First-principles data

Compound, Space group, System, Theory, Remark, Result
Au9Mg2, "C2/m, no. 12", -, DFT-PBEsol, without LO-TO splitting, maximum zone-center phonon frequency (no LO-TO splitting) 244 1/cm
K2ZrF6, C2/c, "(110) surface, 11.3 Å film", r2SCAN+SOC, -, valence band maximum below the vacuum level 7.52 eV
CoNbP(100), "Pnma, no. 62", 9.1 Å film, HSEsol, doubtful: it includes the strain energy of another functional's geometry, surface energy σ 3.15 J/m^2
ordered Cd0.25Hg0.75S, "Pmn21, no. 31", "substitutional bismuth impurity at the cadmium site (Bi_Cd), 1 in 4", PET-OMat-S (machine-learned potential), -, energy of substitution 1.14 eV
AgS4YZr, "Imma, no. 74", -, DFT-HSE06, -, median photon energy hν for optical transitions 6.018 eV
AlRu3Sc2(100), "Cmmm, no. 65", 6.5 Å film, rev-vdW-DF2, doubtful, density of states N(E) averaged over approximately E_F ± 0.2 eV 1.069 states/eV per atom
Ag3In(100), "I4/mmm, no. 139", 6.2 Å film, DFT-PBEsol, -, vacuum work function 4.25 eV
MoSi4Ti3, "Cmc21, no. 36", "neutral titanium antisite on the molybdenum site (Ti_Mo), 32-atom cell", DFT-PBEsol, -, density of states N(E) averaged over approximately E_F ± 0.4 eV 0.540 states/eV per atom